Computed values

formula, space group, method, highest polar longitudinal frequency [cm-1]
BaBi2O4 (barium bismuth oxide), R-3m, r2SCAN and r2SCAN+rVV10, 691